DFT results

Task: estimate the rev-vdW-DF2 result for hfac* → CF3C(O)CC(CF3)O* + H* on the Cu(111) surface (hfac: hexafluoroacetylacetonate) (remark: this method missed its lab check).
Answer: forward barrier E_a,fwd, referenced to the adsorbed reactant 1.15 eV

Task: estimate the optB88-vdW//rev-vdW-DF2 result for the reaction Ru(PF3)5(g) + 15 HCHO(g) → Ru(s) + 15 CO(g) + 5 PH3(g) + 15 HF(g) (remark: this method missed its lab check, putting depositions too far uphill).
Answer: reaction energy (electronic) 15.54 eV, reaction Gibbs energy at 200 °C with all gaseous species at partial pressures of 1 bar 0.61 eV, reaction Gibbs energy at 300 °C with all gaseous species at partial pressures of 1 bar -2.17 eV and reaction Gibbs energy at 400 °C with all gaseous species at partial pressures of 1 bar -4.94 eV